First-principles data

The step along [1-210] (that of faces tilted towards (10-10)) on the (10-11) surface of Co [P63/mmc] (unreconstructed, terrace ending in a close pair of planes, one layer high, from the vicinal (40-43) surface with terraces 17.0 Å wide, second lowest-energy edge termination in PBEsol, whose least coordinated atom is Co with 6 neighbours) was studied in r2SCAN+rVV10 on rescaled PBEsol geometries (remark: such dipoles came out smaller than the few measured ones), where its step dipole moment per period (positive if it lowers the work function) equals 0.196 D.